Computed values

| Crystal | Symmetry | Functional | Result | observed |
|---|---|---|---|---|
| Ga₂AlGe₃As₃O₁₈ | No. 102 | r2SCAN+rVV10 | computed energy band gap 2.2 eV | - |
| AgAsO₃ | No. 216 | r2SCAN | formation enthalpy -0.9 eV atom⁻¹ | - |
| GaAsO3 | R-3 | HSE06 | computed energy band gap 4.9 eV | - |
| CsCu₆O₈ | No. 71 | r2SCAN | D_calc 3.21 g/cm³; energy above the convex hull of competing phases 96 meV/atom; E_coh 3.84 eV atom⁻¹; Fermi-level density of states 0.22 per eV per atom | - |
| lanthanum niobate (LaNbO₄) | No. 36 | r2SCAN | formation enthalpy -3.4 eV atom⁻¹ | - |
| Rh₂ZnAl(110) | No. 225 | r2SCAN | r2SCAN molecular adsorption energy of H₂O -0.40 eV | - |
| 4H-InAs | P63mc | r2SCAN+rVV10 | magnetization M 0.0 μ_B/atom | - |
| PbO2 | P-3m1 | DD-RSH-CAM | computed Eg (DD-RSH-CAM) 1.98 eV | PbO2 (β, P42/mnm): optical gap 1.7 eV |
| selenium dioxide (SeO₂) | No. 26 | DD-RSH-CAM with spin-orbit coupling | computed energy band gap 6.7 eV | - |
| ScZrRu₄Al₄ | No. 65 | r2SCAN | shear elastic modulus 98 GPa; Young's modulus (Y) 248 GPa | - |
| ThSi | Cmcm | r2SCAN+rVV10 | magnetization M 0.0 μ_B/atom | - |
| Zr₆Ge₅ | No. 72 | r2SCAN | formation enthalpy -0.8 eV atom⁻¹ | - |
| Pt₁₄IrMoS₁₆ | No. 8 | r2SCAN | formation enthalpy -0.5 eV atom⁻¹ | - |
| CsY₃Sb₂Te₂ | No. 166 | r2SCAN+rVV10 | average volume per atom 34 Å3/atom | - |
| LiCoSi₂O₆ | No. 15 | TASK | computed TASK band gap indirectness (E_dir − Eg) 0.04 eV | - |
| Sc₂TiN₃(101̄2) | No. 164 | RPBE | RPBE ΔE_ads(*O) 0.02 eV | - |